Computed values

r²SCAN+rVV10 run on bare (111)-oriented Ir, band of the symmetric Ru-C stretch of CH bonded to two C and Ru (one mode per cell) at the reacting site after the step RuCp2 → Ru(C5H5)* + C5H5*, simulation cell of 1.0 nm² (remark: such values missed their lab check in r2SCAN+rVV10; the product may have lower forms) finished: harmonic wavenumber = 313 cm^-1, harmonic wavenumber with deuterium substituted for hydrogen = 301 cm^-1
HSE06 at r²SCAN's lattice run on alpha-quartz germanium dioxide (No. 152), H in an interstitial position complexed with an Al-for-Ge substitution, charge 0, C1 symmetry, local vibrational mode: the highest of 6, mainly a stretch of O-H finished: harmonic wavenumber = 3527 cm^-1
rev-vdW-DF2 run on otherwise H-covered Si(110), band of the bend of SiH bonded to two Cl and Ge (the higher in wavenumber of 2 such; one mode per cell) at the reacting site after the step SiHCl3(g) → SiHCl2* + Cl* (at two bonded surface atoms (bare Ge and bare Ge)), 1.3 nm² cell (remark: the product may have lower forms) finished: harmonic wavenumber = 763 cm^-1
rev-vdW-DF2 run on hydroxylated α-Al2O3(1-102), with 4.1 terminal OH and 4.1 bridging OH per nm², band of the O-H stretch of OH bonded to Al (one mode per cell) at the reacting site before the step O-H* + SiMe3(NMe2) → O-SiMe3* + HNMe2, 1.2 nm² cell (remark: such values missed their lab check in r2SCAN+rVV10) finished: harmonic wavenumber = 3730 cm^-1
DFT-PBEsol run on low-cristobalite SiO₂(101) (single-silanol coverage: 4.9 nm⁻²), band of the antisymmetric Si-C stretch of CH3 bonded to Si (mixed with the motion of the slab's own bonds; rock of CH3 bonded to Si; 2 modes per cell) at the reacting site before the step O-SiMe3* + ZrCl4 → O-ZrCl3* + SiMe3Cl (earlier: SiMe3(NMe2) binds at O-H and loses NMe2 as HNMe2), simulation cell of 1.6 nm² (remark: such values missed their lab check in r2SCAN+rVV10; less sure, as it couples to atoms that were held) finished: intensity-weighted mean harmonic frequency = 671 cm^-1
rev-vdW-DF2 run on hydroxylated monoclinic ZrO2(-111), with 4.5 bridging OH per nm², band of the O-H stretch of hydrogen-bonded OH bonded to two Zr (one mode per cell) at the reacting site before the step O-HfCl3* + H2O → O-HfCl2(OH)* + HCl (earlier: HfCl4 binds at O-H and loses Cl as HCl), 1.3 nm² cell (remark: such values missed their lab check in r2SCAN+rVV10) finished: harmonic wavenumber = 3488 cm^-1
HSE06 at r²SCAN's lattice run on wurtzite AlN (P63mc), interstitial Al, charge +3, Cs symmetry, local vibrational mode: the 2nd highest of 2, mostly of atoms other than the defect's Al, in a phonon gap (remark: its lab check passed, but had no case like this) finished: harmonic wavenumber = 600 cm^-1
RPBE at r²SCAN's lattice run on disilicon dinitride oxide (No. 36), Al-for-Si substitution complexed with an Al-for-Si substitution, charge 0, C1 symmetry, local vibrational mode: the 2nd highest of 2, mainly a stretch of N-Al, in a phonon gap (remark: its lab check passed, but had no case like this; may lie within the host's longitudinal optical band) finished: harmonic wavenumber = 803 cm^-1
HSE06 at r²SCAN's lattice run on cubic diamond (carbon), interstitial C complexed with interstitial C, charge 0, C1 symmetry, local vibrational mode: the highest of 5 found about its light atoms (remark: the defect has a further local mode, which wasn't calculated) finished: harmonic wavenumber = 2017 cm^-1
r²SCAN+rVV10 run on bare (110)-oriented Mo, band of the rock of CH3 bonded to Al and Mo (the higher in wavenumber of 2 such; one mode per cell) at the reacting site after the step AlMe3 → AlMe2* + Me*, simulation cell of 1.1 nm² (remark: such values missed their lab check in r2SCAN+rVV10; the product may have lower forms) finished: harmonic wavenumber = 638 cm^-1, harmonic wavenumber with deuterium substituted for hydrogen = 486 cm^-1
HSE06 at r²SCAN's lattice run on ferroelectric orthorhombic hafnium oxide, H in an interstitial position complexed with an Y-for-Hf substitution, charge 0, C1 symmetry, local vibrational mode: the highest of 2, mainly a stretch of O-H finished: harmonic wavenumber = 3662 cm^-1
rev-vdW-DF2 run on W(110), with half a layer of O in threefold hollows (2×1), band of the C-H stretch of CH3 bonded to N (mixed with the symmetric C-H stretch of CH3 bonded to Si; the higher in wavenumber of 2 such; one mode per cell) at the reacting site after the step SiMe3(NMe2) → SiMe3* + NMe2*, 1.1 nm² cell (remark: such values missed their lab check in r2SCAN+rVV10; the product may have lower forms) finished: harmonic wavenumber = 2914 cm^-1
r²SCAN+rVV10 run on bare Al(111), band of the antisymmetric N-C stretch of CH3 bonded to N (one mode per cell) at the reacting site after the step SiMe3(NMe2) → SiMe3* + NMe2*, 1.1 nm² cell (remark: such values missed their lab check in r2SCAN+rVV10; the product may have lower forms) finished: harmonic wavenumber = 1162 cm^-1, harmonic wavenumber with deuterium substituted for hydrogen = 1157 cm^-1
rev-vdW-DF2 run on Ru(0001) surface with a (2×2) overlayer of O in hcp hollows at 0.25 ML coverage, band of the antisymmetric C-H stretch of CH3 bonded to N (the lower in wavenumber of 2 such; 4 modes per cell) at the reacting site after the step Ti(NMe2)4 → Ti(NMe2)3* + NMe2*, simulation cell of 1.0 nm² (remark: such values missed their lab check in r2SCAN+rVV10; the product may have lower forms) finished: intensity-weighted mean harmonic frequency = 2888 cm^-1
HSE06 at r²SCAN's lattice run on zinc-blende GaAs (F-43m), O on As's site next to interstitial H, charge +2, Cs symmetry, local vibrational mode: the highest of 5, mainly a stretch of O-H finished: harmonic vibrational frequency (64-site supercell, single k-point) = 3692 cm^-1
RPBE at r²SCAN's lattice run on 4H-silicon carbide, Si antisite on the C site complexed with a Si antisite on the C site, 4H polytype, charge +2, Cs symmetry, local vibrational mode: the highest of 3, in a phonon gap (remark: its lab check passed, but had no case like this) finished: harmonic wavenumber = 655 cm^-1